DFT results

Task: estimate the GGA-PBEsol result for iodine-site chlorine in Li2YO6I in R-3, #148 (1-in-4 replacement).
Answer: computed widest band gap in the vicinity of the Fermi level 1.487 eV and computed energy gap between occupied and unoccupied states 1.487 eV

Q: What does mTASK give for ZnInF6(11-20) surface in R-3, #148 (thickness t = 5.3 Å)?
A: The E_vac − EF is 10.16 eV.

Task: estimate the MACE-MPA-0+D3(BJ) (machine-learned potential) result for SrPbTi6O14 in Pm, #6.
Answer: average volume per atom 12.3 Å^3/atom

Q: What does r²SCAN give for a film with its surfaces parallel to the (001) planes of Ba4InO (thickness: approx. 9 Å, indexing: ordered cell, substitution: Sr for outermost Ba)?
A: The E_vac − EF is 2.28 eV.

Q: What does HSE give for a film with its surfaces parallel to the (110) planes of WIr2Al (≈10 Å thick, Al → Ag substitution at the outermost Al sites)?
A: The computed electronic band gap is 0.00 eV.

Q: What does r2SCAN+D3(BJ) give for indium-site cadmium in InSiTe3 in P-31m, #162 (1-in-6 replacement)?
A: The energy of substitution is 0.68 eV.

Task: estimate the HSE result for a film with its surfaces parallel to the (10-10) planes of Mg3Y3Zn2Al (with a thickness of about 13 Å, orientation given in the ordered crystal's own axes).
Answer: DOS within ~0.2 eV of EF 0.641 states/eV per atom

Q: What does DFT-LDA give for a 2D sheet of ordered In0.25Ga0.75Te0.5Se0.5 in Cm, #8 (2 layers thick) (remark: doubtful)?
A: The valence band maximum below the vacuum level is 5.53 eV.